a 6-atom In cluster on the hydroxylated α-Al2O3(0001) surface (bridging OH density 15.3 nm⁻²) (no chemical reaction with the support) was studied in PBEsol (remark: the same calculation in r2SCAN+rVV10 missed its lab check; the flat form isn't level), where its energy of the heaped or upright form less the flat-lying form equals -0.21 eV.

Within r²SCAN + T-matrix, a nickel interstitial defect in 4H-silicon carbide (polytype 4H, charge state 0) (remark: not checked against measurements) is found to have a phonon frequency at the scattering resonance of 4.9 THz.

BaPdSn3 [I4mm] (at the r2SCAN equilibrium geometry) was studied in HSE06, where its ballistic-limit conductance per cross-sectional area, current crossing the (001) plane equals 0.298 ×10¹⁵ S/m², its ballistic-limit conductance per cross-sectional area, current crossing the (100) plane equals 0.407 ×10¹⁵ S/m², its ballistic-limit conductance per cross-sectional area, current crossing the (110) plane equals 0.402 ×10¹⁵ S/m², its ballistic-limit conductance per cross-sectional area, current crossing the (101) plane equals 0.401 ×10¹⁵ S/m² and its ballistic-limit conductance per cross-sectional area, current crossing the (111) plane equals 0.398 ×10¹⁵ S/m².

Within r2SCAN, cobalt segregated at the Ru(0001)∥O-terminated α-quartz SiO2(0001) coincidence interface (on the most loosely packed Ru site, 0.82 nm²/solute, 13:4 matched surface cells, rotated 13.9°, SiO2 strained by -0.9%/-0.9%) (remark: not checked against measurements; an idealized interface, with no sites tried inside the SiO2) is found to have an energy change on moving the solute from a substitutional site in bulk Ru to the segregation site of -0.51 eV.

Within LAK + Boltzmann transport with a constant mean free path, Mg2Ir5SiB2 [P4/mbm] (r2SCAN structure) (remark: not checked against measurements) is found to have a relative resistivity change in a transverse magnetic field (orbital effect, averaged over three axes, B times mean free path of 100 T nm) of 3.6 %, a relative resistivity change in a transverse magnetic field (orbital effect, averaged over three axes, B times mean free path of 1000 T nm) of 82 %, an orbital Δρ/ρ (B ∥ I, three-axis average, Bℓ = 100 T nm) of 2.5 % and an orbital Δρ/ρ (B ∥ I, three-axis average, Bℓ = 1000 T nm) of 43 %.

chlorine substituting for selenium in a free-standing black-phosphorus-like puckered SnSe monolayer was studied in r²SCAN+rVV10 + spin-orbit coupling (remark: the same atoms are lower as another defect; such values missed their lab check), where its trap level Et − Ev (-/2-) equals 1.56 eV, its trap depth Ec − Et (-/2-) equals -0.26 eV, its absolute (-1/-2) transition level (vacuum level = 0) equals -3.08 eV, its trap level Et − Ev (+/-) equals 1.01 eV, its trap depth Ec − Et (+/-) equals 0.29 eV and its absolute (+1/-1) transition level (vacuum level = 0) equals -3.63 eV.

brookite TiO2 with 7 Sn for Ti in 8 formula units (one quasi-random cell, stress-free) was studied in r²SCAN+rVV10 (remark: this method missed its lab check; these methods wrongly put other TiO2 phases below rutile; the brookite cell's phonons weren't tested), where its E_rel (rutile reference) equals 169.6 meV per formula unit.

A defect pair of a missing arsenic atom and a silicon substitutional on gallium in gallium arsenide (spin magnetic moments of 0 and 1 μB in charge states +2 and +1, respectively, metastable in charge state +2) was studied in DD-r²SCAN (remark: one charge is never the lowest (negative U); the pair isn't bound at some charges), where its trap level Et − Ev (2+/+) equals 0.63 eV and its trap depth Ec − Et (2+/+) equals 0.72 eV.

Within ωB97X-D3(BJ), gaseous Ru(CO)4(NMe3) (name: tetracarbonyl(trimethylamine)ruthenium) is found to have a shortest Ru–C bond length (central atom to ligand) of 1.879 Å, a largest Ru–C separation between centre and ligand of 1.940 Å, a d(Ru–N) of 2.241 Å, a smallest C–Ru–C valence angle of 90 deg, a maximum C-Ru-C angle of 120 deg and a min ∠C-Ru-N of 90 deg.

Within scalar-relativistic LDA, a pair of neutral O and Ta atoms in vacuum (b = 0 trajectory on the lowest electronic state found, as a function of relative translational energy) (remark: not checked against measurements) is found to have a r_min at 300 eV of 0.672 Å, a r_min at 1000 eV of 0.4744 Å and a r_min at 3000 eV of 0.323 Å.

a single Ru adatom on a 1-ML pseudomorphic Ti overlayer on Ta(110) was studied in transition-state theory on RPBE with PBEsol's prefactor (remark: not checked against measurements; the added element's arrangement is assumed), where its rate constant k_hop(25 °C) per path, easiest direction equals 8.6e+06 s⁻¹, its rate constant k_hop(100 °C) per path, easiest direction equals 9.6e+07 s⁻¹, its rate constant k_hop(250 °C) per path, easiest direction equals 1.5e+09 s⁻¹ and its rate constant k_hop(400 °C) per path, easiest direction equals 7e+09 s⁻¹.

Within G0W0@r²SCAN + r²SCAN relaxation energies, a platinum interstitial defect in indium gallium zinc oxide [R3m] (remark: a lower state may be missing; spin-orbit coupling matters here, and is left out; less sure for a partly filled d or f shell; an unsure finite-size correction; the host's gap may be too narrow; not converged with the cell's size; not checked against measurements) is found to have a trap level Et − Ev (4+/2+) of 1.12 eV.

Within rev-vdW-DF2, the reaction Zn(C2H5)(acac)* → Zn(acac)* + C2H5* on Ir(111) (acac: acetylacetonate) is found to have a length of the breaking Zn-C bond in the transition state of 2.90 Å, a magnitude of the imaginary frequency at the transition state in the rigid-slab approximation of 34 cm^-1, a q_ads(TS), net Bader charge of 0.35 e and a zero-point energy correction to the forward activation energy of -0.02 eV.

(benzene)(1,3-cyclohexadiene)ruthenium adsorbed on Si0.5Ge0.5(100)-(2×1), with one H on each dimer atom (molecular adsorbate, areal density 0.82 nm⁻²) was studied in r²SCAN+rVV10 (remark: one random arrangement of the alloy; at best metastable, as a reacted form is lower in r2SCAN+rVV10), where its surface deformation energy equals 0.00 eV, its adsorbate distortion energy equals 0.01 eV, its interaction term of the adsorption energy, with adsorbate and surface in their deformed geometries equals -0.58 eV and its change in nonlocal dispersion energy on adsorption equals -0.46 eV.

Ru-for-Ni substitution at the Σ5 (310)[001] symmetric tilt grain boundary in NiAl of CsCl type (most stable solute configuration, Γ = 1/0.78 atoms/nm²) was studied in r2SCAN, where its nearest Al neighbor distance of the Ru solute equals 2.57 Å, its nearest Ni neighbor distance of the Ru solute equals 2.92 Å, its Bader charge of the ruthenium solute equals -3.29 e and its ruthenium solute atomic volume from Voronoi analysis equals 13.7 Å3.

Cu at the Σ19 (116)[1-10] STGB in bcc Mo (substitutional at the most open Mo site, one solute per 0.61 nm²) was studied in r2SCAN (remark: this method missed its lab check), where its energy change on moving the solute from a substitutional site in bulk Mo to the segregation site equals -0.35 eV.